DFT results

monoclinic Cu2SiS3, neutral vacancy on the Si sublattice (V(Si)), silicon chemical potential at its upper limit by DFT (r2SCAN) → unrelaxed formation energy 3.65 eV
Nb3Au2 [I4/mmm], neutral Nb vacancy, site 4e at 0 0 0.4, Nb-rich by DFT (r2SCAN) → unrelaxed formation energy 2.93 eV
trigonal CaGaIrO6 [P-31c], Ir-193 Moessbauer spectrometry by DFT (r2SCAN) → quadrupole splitting (Ir) 1.48 mm/s, field gradient Vzz (Ir) 9.17 ×10²¹ V/m², field gradient's asymmetry (Ir) 0.55
BaIn2O4 [P21/c] by r²SCAN+SOC → undoped Seebeck coefficient (best conducting, 900 K) -588 μV/K, undoped Seebeck coefficient (second, 900 K) -1052 μV/K, undoped Seebeck coefficient (third, 900 K) -1056 μV/K
Ti3Pt2Ga4 [C2/m] by DFT (r2SCAN) → field gradient Vzz (Pt) 4.76 ×10²¹ V/m², field gradient's asymmetry (Pt) 0.61
monoclinic NbVO4 [P2_1/c] by r²SCAN+SOC → magnetic anisotropy constant 0.048 MJ/m³, magnetic anisotropy energy 0.020 meV per magnetic atom
hexagonal zinc sulphide (ZnS) [P6_3mc] by DFT (r2SCAN) → electron Frohlich coupling 0.548, electron polaron mass 0.24 m_e
CsAuBr4 [C2/c] by r²SCAN+rVV10 → field gradient Vzz (Au) 4.47 ×10²¹ V/m², field gradient's asymmetry (Au) 0.56
Cs2Hg3Sn2S8 [P-1], electrons by r²SCAN+SOC → highest power factor over relaxation time (with a coefficient of at least 100 microvolt per K, 900 K) 12 ×10¹⁰ W/(m K² s)
tetragonal VCr2Ga [P4_2/mmc] by DFT (r2SCAN) → field gradient Vzz (V) 1.32 ×10²¹ V/m², field gradient's asymmetry (V) 0.78, quadrupole coupling size (V) 1.66 MHz, highest NQR line (V) 0.333 MHz, field gradient Vzz (Cr) -1.35 ×10²¹ V/m², field gradient's asymmetry (Cr) 0.59
monoclinic MgCoMn3O8 [Cm] by r²SCAN+U → quadrupole coupling size (Co) 110 MHz, highest NQR line (Co) 21.3 MHz
tetragonal ZrFe4B2 [P4_2/mnm] by r²SCAN+SOC → orbital moments (spins along c, Zr) -0.015 μB, orbital moments (spins along c, Fe) 0.052 μB, orbital moments (spins along c, B) -0.003 μB, orbital moments (spins along a, Zr) -0.015 μB, orbital moments (spins along a, Fe) 0.050 μB, orbital moments (spins along a, B) -0.003 μB
tetragonal CrFe2Ir [I-4m2] by DFT (r2SCAN) → quadrupole coupling size (Ir) 115 MHz, highest NQR line (Ir) 57.3 MHz
monoclinic Tl2HgZnCl6 [C2/m] by r²SCAN+rVV10 → field gradient Vzz (Hg) -33.7 ×10²¹ V/m², field gradient's asymmetry (Hg) 0.22, quadrupole coupling size (Hg) 315 MHz, highest NQR line (Hg) 159 MHz
antifluorite lithia, Cu interstitial (Cu(i)) by r²SCAN with HSE06 band edges (remark: further charges may be stable) → transition level above valence band (+2/+1) 1.18 eV
hexagonal V2Ni3Ge [P6_3/mmc] by r²SCAN+SOC → orbital moments (spins along c, V) -0.002 μB, orbital moments (spins along c, Ni) 0.020 μB